Crystal  Space group  Case  Functional  Remark  Result
monoclinic HfO2  P2_1/c  interstitial Au atom, charge 0, spin 1/2, about C1 symmetry, nucleus: O with 4 Hf at 2.13 to 2.33 Å, 2.95 Å from the atom with the most spin  r2SCAN on HSE06 geometries  this charge is never the stable one; in a test radical the isotropic part was over 25% off the all-electron value  isotropic ¹⁷O hyperfine coupling a -13.7 MHz; axial ¹⁷O hyperfine coupling b (A∥ = a + 2b) -5.07 MHz
InGaZnO4  P2/m  substitutional Se on the O site, Ga and Zn ordered in rows, charge +1, spin 1/2, on the O site with 2 Ga and 2 Zn at a mean 2.03 Å, about Cs symmetry, nucleus: O with 1 Zn at 1.94 Å and 3 In at 2.17 to 2.18 Å, 2.96 Å from the atom with the most spin  PBEsol on HSE06 geometries  this charge is never the stable one  isotropic ¹⁷O hyperfine coupling a -16.5 MHz; axial ¹⁷O hyperfine coupling b (A∥ = a + 2b) -12.3 MHz; quadrupole coupling eQVzz/h of ¹⁷O -1.20 MHz; net spin on the atom (in its Voronoi cell) 0.079 electrons
MgO  -  interstitial O, charge +1, spin 1/2, about C2h symmetry, nucleus: O with 1 O at 1.32 Å and 3 Mg at 1.95 to 2.12 Å, part of the defect and with the most spin, mean of 2 alike  PBEsol on HSE06 geometries  -  isotropic ¹⁷O hyperfine coupling a -11.3 MHz; axial ¹⁷O hyperfine coupling b (A∥ = a + 2b) -53.4 MHz; net spin on the atom (in its Voronoi cell) 0.294 electrons
ZnO  -  vacancy-Mg pair (V_{Zn}–Mg_{Zn}), charge +1, spin 3/2, about Cs symmetry, nucleus: O with 2 Zn at 1.91 Å and 1 Mg at 1.92 Å, 3.44 Å from the atom with the most spin  HSE06  -  isotropic ¹⁷O hyperfine coupling a -6.85 MHz; axial ¹⁷O hyperfine coupling b (A∥ = a + 2b) -6.22 MHz; quadrupole coupling eQVzz/h of ¹⁷O 2.28 MHz; field-gradient asymmetry η 0.55; net spin on the atom (in its Voronoi cell) 0.127 electrons; net s spin on the atom (in its PAW sphere) 0.004 electrons
monoclinic ZrO2  P21/c  Mg on Zr's site, charge -1, spin 1/2, about C1 symmetry, nucleus: O with 2 Zr at 1.97 to 2.09 Å and 1 Mg at 2.02 Å, 2.81 Å from the atom with the most spin  r2SCAN on HSE06 geometries  this charge is never the stable one; in a test radical the isotropic part was over 25% off the all-electron value  isotropic ¹⁷O hyperfine coupling a -5.21 MHz; axial ¹⁷O hyperfine coupling b (A∥ = a + 2b) -4.51 MHz
α-Al2O3  -  O vacancy, charge -1, spin 1/2, about C1 symmetry, nucleus: O with 4 Al at 1.81 to 2.02 Å, 4.29 Å from the atom with the most spin  r2SCAN on HSE06 geometries  this charge is never the stable one; in a test radical the isotropic part was over 25% off the all-electron value  isotropic ¹⁷O hyperfine coupling a -83.1 MHz; axial ¹⁷O hyperfine coupling b (A∥ = a + 2b) -6.89 MHz
rutile (TiO2)  -  Ti vacancy, charge -3, spin 1/2, about C1 symmetry, nucleus: O with 3 Ti at 1.93 to 2.01 Å, 2.66 Å from the atom with the most spin  r2SCAN on HSE06 geometries  this charge is never the stable one; in a test radical the isotropic part was over 25% off the all-electron value  isotropic ¹⁷O hyperfine coupling a -6.03 MHz; axial ¹⁷O hyperfine coupling b (A∥ = a + 2b) -4.63 MHz
alpha-quartz SiO2  P3_221  vacancy-C pair (V_{Si}–C_{Si}), charge -3, spin 1/2, about C1 symmetry, nucleus: O with 2 Si at 1.59 to 1.64 Å, 4.84 Å from the atom with the most spin  PBEsol on HSE06 geometries  HSE06, which gave the structure, may spread the hole too far  isotropic ¹⁷O hyperfine coupling a -18.7 MHz; axial ¹⁷O hyperfine coupling b (A∥ = a + 2b) -3.58 MHz; quadrupole coupling eQVzz/h of ¹⁷O -5.21 MHz; net spin on the atom (in its Voronoi cell) 0.022 electrons
cubic In2O3  -  substitutional Cu on the In site, charge -1, spin 1/2, on the In site with 6 O at a mean 2.19 Å, about C2 symmetry, nucleus: O with 3 In at 2.13 to 2.18 Å and 1 Cu at 2.17 Å, 2.17 Å from the atom with the most spin, mean of 2 alike  r2SCAN on HSE06 geometries  in a test radical the isotropic part was over 25% off the all-electron value  isotropic ¹⁷O hyperfine coupling a -29.6 MHz; axial ¹⁷O hyperfine coupling b (A∥ = a + 2b) -11.2 MHz
HfZrO4  Pc  substitutional Al on the Hf site, polar orthorhombic phase, Hf and Zr in alternate (001) planes, charge 0, spin 1/2, about C1 symmetry, nucleus: O with 1 Al at 1.97 Å, 1 Hf at 2.04 Å and 1 Zr at 2.17 Å, 2.46 Å from the atom with the most spin  DD-PBE0 on HSE06 geometries  a lower, rearranged state exists  isotropic ¹⁷O hyperfine coupling a -20.7 MHz; axial ¹⁷O hyperfine coupling b (A∥ = a + 2b) -19.8 MHz; quadrupole coupling eQVzz/h of ¹⁷O -1.43 MHz; net spin on the atom (in its Voronoi cell) 0.117 electrons
sinoite (Si2N2O)  -  substitutional P on the Si site, charge 0, spin 1/2, about C1 symmetry, nucleus: O with 1 Si at 1.65 Å and 1 P at 1.69 Å, 1.69 Å from the atom with the most spin  r2SCAN on HSE06 geometries  this charge is never the stable one; in a test radical the isotropic part was over 25% off the all-electron value  isotropic ¹⁷O hyperfine coupling a -138 MHz; axial ¹⁷O hyperfine coupling b (A∥ = a + 2b) -26.8 MHz
beta-Ga2O3  C2/m  substitutional Fe on the Ga site, charge 0, spin 5/2, on the Ga site with 6 O at a mean 2.00 Å, about Cs symmetry, nucleus: O with 2 Ga at 1.83 Å and 1 Fe at 1.96 Å, 1.96 Å from the atom with the most spin  HSE06  -  isotropic ¹⁷O hyperfine coupling a -15.8 MHz; axial ¹⁷O hyperfine coupling b (A∥ = a + 2b) -1.95 MHz; quadrupole coupling eQVzz/h of ¹⁷O 5.88 MHz; field-gradient asymmetry η 0.18; net spin on the atom (in its Voronoi cell) 0.109 electrons; net s spin on the atom (in its PAW sphere) 0.009 electrons